First-principles data

r²SCAN+rVV10 shifted to the HSE06 gap predicts that Li2CdGeBr6 (R3) has a n(0) of 2.13, an ε∞ of 4.52, a n at 589 nm of 2.23, a long-wavelength birefringence of 0.008, a birefringence at 589 nm of 0.009 and an Abbe number (νd) of 15.